[DFT (PBEsol)] PbSbAsO6 [P312]: CBM effective mass = 0.36 m₀
[mBJ] InScAl2O6 [Cm]: CBM effective mass = 0.53 m₀
[DFT-LDA] ScGe2SbS5 [P3m1]: CBM effective mass = 0.73 m₀
[DFT (PBE)] HfSn3S4Se4 [Pm] (remark: doubtful: the gap is so narrow that the bands may be inverted): CBM effective mass = 0.47 m₀
[DFT (PBE)] PdAs₂ [C2/c, #15]: CBM effective mass = 0.20 m₀
[PBE+D3(BJ)] In2GaAl3P6 [P31m] (remark: doubtful): CBM effective mass = 0.35 m₀
[mBJ] CaCdBi4O12 [Pm]: CBM effective mass = 0.69 m₀
[DFT (PBEsol)] HfGe₃Si₄O₁₆ [P1, #1]: CBM effective mass = 0.65 m₀
[DFT-LDA] Li₂SiGeO₅ [Cc, #9]: CBM effective mass = 0.57 m₀
[PBE+D3(BJ)] GaSe [P-6m2], sheet, 4 layers: CBM effective mass = 0.13 m₀
[DFT (PBE)] CsRb₃Se₆ [Cm, #8]: CBM effective mass = 0.53 m₀
[PBE+D3(BJ)] HfSnSe₂S₂ [Cm, #8] (remark: doubtful): CBM effective mass = 0.45 m₀
[PBE+D3] InGaSeTe [P3m1, #156], 2D form, layer count 1: CBM effective mass = 0.16 m₀
[r2SCAN meta-GGA] CaCdSn2O6 [R3]: CBM effective mass = 0.28 m₀
[DFT-LDA] CrSiTe₃ [R3̄, #148] (remark: doubtful: the gap is so narrow that the bands may be inverted): CBM effective mass = 0.92 m₀
[PBE+D3(BJ)] ZrSSe [P3m1], sheet, 2 layers: CBM effective mass = 0.42 m₀
[DFT (PBE)] YSc₂Al₂GaN₆ [C2, #5]: CBM effective mass = 0.42 m₀
[r2SCAN meta-GGA] MoW₃O₁₂ [Im3̄m, #229] (remark: doubtful): CBM effective mass = 0.25 m₀
[r2SCAN+D3(BJ)] GaAl₃SbAs₃ [Amm2, #38]: CBM effective mass = 0.09 m₀
[optB86b-vdW] 1T-HfS₂, 2D form, N = 3 layers: CBM effective mass = 0.44 m₀
[PBE+rVV10L] La₂Y₂Sc₃AlO₁₂ [P4̄, #81]: CBM effective mass = 0.91 m₀
[DFT-LDA] Sb₄SSe₃Te₂ [Cm, #8], 2D form, N = 2 layers (remark: doubtful: the gap is so narrow that the bands may be inverted): CBM effective mass = 0.11 m₀
[GLLB-SC] Cd6Te5Se [Cm]: CBM effective mass = 0.09 m₀
[DFT (PBEsol)] Mg2Cd6Se4Te3S [Cm]: CBM effective mass = 0.09 m₀